First-principles data

crystal	system	method	remark	result
t-Te	Cl_i center	HSE06 hybrid DFT	-	shortest Cl–Te bond length, q = +1 2.56 Å; shortest Cl–Te bond length, q = -1 2.87 Å
amorphous 1:1:4 indium-gallium-zinc oxide	12 In atoms, quenched, defect-free, sample ID 3	LAK on r2SCAN geometries	such values missed their lab check, which had only other elements; a learned potential made the glass	average magnitude of the ¹¹⁵In quadrupole coupling constant C_Q over all In atoms 213 MHz; average magnitude of C_Q(¹¹⁵In) for the 8 In atoms bonded to 5 O 196 MHz; average magnitude of C_Q(¹¹⁵In) for the 4 In atoms bonded to 6 O 245 MHz
amorphous Ta2O5 film surface with an areal OH density of 4.7/nm²	reaction O-H* + Hf(OiPr)4 → O-Hf(OiPr)3* + iPrOH (Hf(OiPr)4 = tetraisopropoxohafnium), in-plane cell area 1.27 nm², pressure of the gas 10 Pa	transition-state theory on HSE06-D3(BJ)//r2SCAN+rVV10	r2SCAN+rVV10 missed its lab check on sticking probabilities; an upper limit; no saddle was found; one patch of a glass that a learned potential made; the adsorbed molecule has a nearly broken bond; the path is probably at a poor site; the slab has a lower form	log10 of the net turnover frequency in s⁻¹ at 150 °C, neglecting competing reactions 4.1; log10 of the net turnover frequency in s⁻¹ at 250 °C, neglecting competing reactions 4.1; log10 of the net turnover frequency in s⁻¹ at 350 °C, neglecting competing reactions 4.0; log10 of the net turnover frequency in s⁻¹ at 450 °C, neglecting competing reactions 4.0
clean (110)-oriented RuAl surface	C atom (in C8H12Pt; bonded to 3 H and Pt) of reacted Pt(MeCp)Me3 (split into C8H12Pt (on Al and Ru), CH3 (on Al and Ru) and H (on Ru)), adsorption density 1.00 nm⁻²	r2SCAN ΔSCF on r2SCAN+rVV10 geometries	its lab check passed, but had no case like this; other products may be lower	carbon 1s electron binding energy below the Fermi level after calibration against a single experimental peak 283.30 eV
saturated AlN(10-10) with one Al–NH2 bond per topmost Al and one N–H bond per topmost N	band of the symmetric N-H stretch of weakly hydrogen-bonded NH2 bonded to Al and Hf (one mode per cell) at the reacting site after the step N-H* + Hf(NMe2)4 → N-Hf(NMe2)3* + HNMe2, 0.9 nm² per periodic cell	GGA-PBEsol	not checked against measurements; the product may have lower forms; rough, from few k-points	IIR per cell (in-plane, x + y) 190 km/mol
nitrogen solute at the Σ3[1-10](112) symmetrical tilt grain boundary in body-centered cubic tungsten	1 solute atom per 0.74 nm²	GGA-PBEsol	only its sign in r2SCAN was checked against measurements	Rice-Wang change in work of separation per solute atom, solute at its most stable site on either fracture surface (negative if embrittling) -1.04 eV
rhombohedral Sb2Te3	Na_Sb center	HSE06 + a hydrogenic model with r2SCAN's band mass	an unsure finite-size correction; spin-orbit coupling matters here, and is left out; this method missed its lab check	(0/-) level relative to the valence band maximum 0.00 eV; (0/-) level's depth below the conduction band minimum 0.43 eV; (-/2-) level relative to the valence band maximum 0.00 eV; (-/2-) level's depth below the conduction band minimum 0.43 eV
amorphous gallium-zinc oxide (2:1 Ga:Zn)	O atom (bonded to 1 Ga and 3 Zn at 1.80 to 2.11 Å), quenched, defect-free, sample ID 2	r2SCAN with semicore states	such values missed their lab check; a learned potential made the glass	¹⁷O C_Q -5.04 MHz